Simulation summary

In$_{3}$Yb, (111) film, about 8 Å thick, with Ga for the outermost In
functional: WC
remark: doubtful
density of states within about 0.2 eV of the Fermi energy: 0.850 states/eV per atom

hexagonal NiMoAs (No. 189)
functional: HSE06
density of states within about 0.2 eV of the Fermi energy: 0.635 states/eV per atom

hexagonal In$_{3}$AuNi$_{2}$Y$_{3}$ (No. 189), (10-10) face, 13.0 Å film
functional: HSE06
remark: doubtful
density of states within about 0.2 eV of the Fermi energy: 0.490 states/eV per atom

SrPdSi3 (I4mm), (100) surface, 4.3 Å film
functional: r²SCAN
density of states within about 0.2 eV of the Fermi energy: 0.503 states/eV per atom

tetragonal ZnFe (No. 123), (110) face, 10.7 Å film
functional: PBEsol
density of states within about 0.2 eV of the Fermi energy: 0.542 states/eV per atom
largest local magnetic moment (spin contribution): 2.466 μ_B

monoclinic VZrS$_{2}$Se$_{2}$ (No. 10)
functional: LDA
density of states within about 0.2 eV of the Fermi energy: 0.648 states/eV per atom
spin polarization P close to the Fermi level: 70.34 %
largest local magnetic moment (spin contribution): 0.883 μ_B

tetragonal Al$_{2}$ZnPtCa (No. 107), (100) face, 6.2 Å film
functional: PBEsol
density of states within about 0.2 eV of the Fermi energy: 0.531 states/eV per atom

orthorhombic GaZn$_{3}$Cu (No. 63), (100) face, 8.6 Å film
functional: HSE06
remark: doubtful
density of states within about 0.2 eV of the Fermi energy: 0.279 states/eV per atom

cubic AlOsMoLi (No. 216), (110) face, 6.4 Å film
functional: r²SCAN+SOC
density of states within about 0.2 eV of the Fermi energy: 0.777 states/eV per atom

tetragonal Rh$_{3}$Ru (No. 123)
functional: PBEsol
density of states within about 0.2 eV of the Fermi energy: 1.170 states/eV per atom
Fermi-surface average of v$_{F}$: 4.991 10⁵ m/s

rhombohedral Ni$_{2}$Co$_{2}$Fe (No. 160), (11-20) face, 6.1 Å film
functional: r²SCAN
density of states within about 0.2 eV of the Fermi energy: 0.824 states/eV per atom
spin polarization P close to the Fermi level: -61.95 %
largest local magnetic moment (spin contribution): 3.248 μ_B

tetragonal AlGa$_{2}$ (No. 123), (001) face, 18.4 Å film
functional: GAM
density of states within about 0.2 eV of the Fermi energy: 0.390 states/eV per atom